First-principles data

At the r2SCAN meta-GGA level, K2LiNpS4 (space group P2/m) shows a VB1–VB2 splitting in the spin channel of the VBM of 0.38 eV.

At the r2SCAN meta-GGA level, CmZnPO (space group R-3m) shows a VB1–VB2 splitting in the spin channel of the VBM of 0.00 eV.

At the r2SCAN+U+rVV10 level, I6MnPb2 (space group P-31m) shows a VB1–VB2 splitting in the spin channel of the VBM of 0.09 eV.

At the r2SCAN+U level, corkite (Fe3H6O14PPbS) shows a VB1–VB2 splitting in the spin channel of the VBM of 0.04 eV.

At the r2SCAN meta-GGA level, Ba2CuO7Si2 (space group P-42_1m) shows a VB1–VB2 splitting in the spin channel of the VBM of 0.00 eV.

According to r2SCAN+rVV10, KYCuBr6 (space group C2) has a VB1–VB2 splitting in the spin channel of the VBM of 0.03 eV.

At the r2SCAN+U level, La2CoPtO6 (space group P21/c) shows a VB1–VB2 splitting in the spin channel of the VBM of 0.00 eV.

At the r2SCAN meta-GGA level, Fe2MgO6S2Sr4 (space group P-4m2) shows a VB1–VB2 splitting in the spin channel of the VBM of 0.00 eV.

According to r2SCAN meta-GGA, CuLa2O6Pt (space group C2/m) has a VB1–VB2 splitting in the spin channel of the VBM of 0.00 eV.

According to r2SCAN meta-GGA, Cr4SiSe8 (space group F-43m) has a VB1–VB2 splitting in the spin channel of the VBM of 0.00 eV.

According to r2SCAN+U, NiCr2V3(PO4)6 (space group P1) has a VB1–VB2 splitting in the spin channel of the VBM of 0.20 eV and a depth of the opposite-spin valence-band top below the VBM of 0.02 eV.

According to r2SCAN meta-GGA, AgF8Hg2Mg (space group P-1) has a VB1–VB2 splitting in the spin channel of the VBM of 0.43 eV.

According to r2SCAN+rVV10, Te9V2 (space group C2/c) has a VB1–VB2 splitting in the spin channel of the VBM of 0.00 eV.

At the r2SCAN+rVV10 level, Br6CeCsHg (space group P312) shows a VB1–VB2 splitting in the spin channel of the VBM of 1.85 eV and a depth of the opposite-spin valence-band top below the VBM of 1.85 eV.

At the r2SCAN meta-GGA level, FeN (iron mononitride) (space group F-43m) shows a VB1–VB2 splitting in the spin channel of the VBM of 0.60 eV.

According to r2SCAN+U, hematophanite (ClFe3O8Pb4) has a VB1–VB2 splitting in the spin channel of the VBM of 0.00 eV.